4H-carborundum, complex formed by C-site O and antisite Si on the C sublattice, 4H polytype, charge +1, spin 1/2, on the hexagonal site of C and the quasi-cubic site of C, about Cs symmetry, nucleus: C with 4 Si at 1.87 to 1.88 Å, 1.87 Å from the atom with the most spin | hybrid DFT (HSE06) (remark: this charge is never the stable one) | principal ¹³C hyperfine value (smallest in size): 5.82 MHz | principal ¹³C hyperfine value (middle in size): 6.02 MHz | principal ¹³C hyperfine value (largest in size): 16.9 MHz | core-polarization part of the isotropic ¹³C hyperfine coupling: -2.38 MHz